hydrogen-covered silicon (001)-2×1 surface with its in-plane lattice parameter changed by +3.0%, reaction Si3H8(g) + H* → SiH3* + Si2H6(g) (exchange with a surface group; the molecule's Si atom gives one of its own H atoms to the leaving group, and takes the surface's) at a surface Si atom, 2.51 nm² cell by transition-state theory on r2SCAN+rVV10 (remark: not checked against measurements) => log10 of the reaction rate per free site in s⁻¹ from the gas at 1 Torr and 400 °C -10.1, log10 of the reaction rate per free site in s⁻¹ from the gas at 1 Torr and 600 °C -7.5, log10 of the reaction rate per free site in s⁻¹ from the gas at 1 Torr and 800 °C -5.8, log10 of the reaction rate per free site in s⁻¹ from the gas at 1 Torr and 1000 °C -4.6, log₁₀ of the first-order rate constant for reaction from the adsorbed state, in s⁻¹, at 400 °C -1.3, log₁₀ of the first-order rate constant for reaction from the adsorbed state, in s⁻¹, at 600 °C 1.9
SiO₂ (amorphous, OH surface density 4.1/nm²), etch step (*O)3SiF + H2(g) → (*O)2SiHF + *OH (H2 breaking the Si-O back bond), at the Si that starts bonded to F at 1.58, O at 1.60, O at 1.61 and O at 1.63 Å, whose 1.63 Å bond breaks, 1.45 nm² cell by transition-state theory on r2SCAN+rVV10 (remark: this method missed its lab check on barriers; one patch of a glass that a learned potential made; one site of one small amorphous model; the reference surface relaxed to a lower form; the surface is metastable, as it has a lower form) => log10 of the reaction rate per free site in s⁻¹ from the gas phase at 1 Torr and 25 °C -36.5, log10 of the reaction rate per free site in s⁻¹ from the gas phase at 1 Torr and 250 °C -19.2, log10 of the reaction rate per free site in s⁻¹ from the gas phase at 1 Torr and 600 °C -10.1